Calculated properties

brannerite-type ZnV2O6 (C2/m); r2SCAN (on a learned potential's structures, which DFT didn't relax again where its forces were small, with any size correction from that potential's own relaxations); hydrogen interstitial migration energy along the most favorable pathway: 0.458 eV
franklinite (zinc ferrite), ion: H, by: interstitial, directions: 1; r2SCAN+U (on a learned potential's structures, which DFT didn't relax again where its forces were small, with any size correction from that potential's own relaxations); hydrogen interstitial migration energy along the most favorable pathway: 0.331 eV
GdVO4 (I41/amd); r2SCAN (on a learned potential's structures, which DFT didn't relax again where its forces were small, with any size correction from that potential's own relaxations); hydrogen interstitial migration energy along the most favorable pathway: 0.383 eV